Calculated properties

[r2SCAN] TiN in P6₃/mmc: first-neighbor distance r(Ti–N) = 2.02 Å
[r²SCAN+U+rVV10] Rb3Na3CrBr8 in C2/m: first-neighbor distance r(Cr–Br) = 2.60 Å, first-neighbor distance r(Na–Br) = 2.95 Å, first-neighbor distance r(Rb–Br) = 3.34 Å